{"compound": "trigonal InFeVBr6", "space_group": "P312", "method": "DFT (r2SCAN)", "remark": "not the ground state; doubtful: the run may have ended in a false, metastable or unconverged electronic or spin state; without LO-TO splitting", "top zone-centre optical mode [cm-1]": 243}
{"compound": "cubic ZrRu2Si", "space_group": "Fm-3m", "system": "-3% [001] uniaxial strain, lateral dimensions fixed", "method": "vdW-DF-cx", "strain energy [meV atom⁻¹]": 18.75, "tension-positive uniaxial stress [GPa]": -14.09}
{"compound": "orthorhombic YSeI", "space_group": "Pmmn", "system": "-3% equibiaxial strain in (001), other strain components zero", "method": "HSE06+D3", "nearest-neighbor distance averaged over all atoms [Å]": 2.836, "shortest I–neighbor distance in the first coordination shell [Å]": 3.001, "d_max from I to its first coordination shell [Å]": 3.001}
{"compound": "triclinic Cu2HgBrCl2I", "space_group": "P1", "method": "GFN1-xTB (tight binding)", "remark": "without LO-TO splitting", "top zone-centre optical mode [cm-1]": 244}